Q: What does r²SCAN give for Hf$_{2}$Mg$_{3}$N$_{4}$ (#166)?
A: The shear modulus is 80 GPa and the Young's modulus is 204 GPa.

Task: estimate the r²SCAN result for Tl2Pd5Se6 (P42/mnm).
Answer: formation energy -0.39 eV/atom

Task: estimate the r²SCAN+U result for NiSiTeO6 (P312).
Answer: largest atomic moment 1.76 μB, magnetisation 0.00 T and lead of parallel spins over the best other order -5 meV per magnetic atom

Q: What does r²SCAN give for terbium orthoborate (#167)?
A: The shear modulus is 58 GPa and the Young's modulus is 153 GPa.

Q: What does r²SCAN give for Al$_{2}$InF$_{7}$ (100) (#26)?
A: The ionization energy is 6.22 eV.

Task: estimate the r²SCAN result for Tl3Er7In6O24 (R-3).
Answer: Fröhlich coupling α of the electrons 1.20, binding of the electrons' large polaron 79.6 meV, mass of the electrons' large polaron 0.381 mₑ, mean energy of the longitudinal polar phonons 65 meV, electronic permittivity behind the polarons 4.39 and static permittivity behind the polarons 12.7

Q: What does r²SCAN give for NiYSi$_{2}$ (131) (#63) (NM calculation)?
A: The work function is 4.04 eV.

Task: estimate the r²SCAN+rVV10 result for V$_{5}$Na$_{3}$O$_{14}$ (#2) (temperature: 300).
Answer: lattice thermal conductivity along c at 300 K by the Boltzmann equation in r2SCAN 1.02 W/(m K)

Q: What does r²SCAN give for LaZrN2 (R-3m)?
A: The contrast of the reflectance between polarisations at 633 nm is 4 points, the mean ε2 of the transitions between bands from 800 to 2500 nm is 7.9, the mean absorption of a small sphere in water from 700 to 1350 nm is 20.5 μm² per μm³ and the mean absorption of a small sphere in water from 400 to 700 nm is 20.6 μm² per μm³.

Task: estimate the r²SCAN+rVV10 result for zinc-blende BeSe (F-43m).
Answer: bulk modulus 81 GPa
Experimentally, it has a bulk modulus of 92.2 GPa.

Q: What does r²SCAN give for ordered Sn$_{0.5}$Si$_{3.5}$N$_{5}$ (#11)?
A: The volume is 12.4 Å³/atom.

Q: What does r²SCAN+U give for Mo$_{3}$VO$_{11}$F (#1)?
A: The shear modulus is 33 GPa and the Young's modulus is 76 GPa.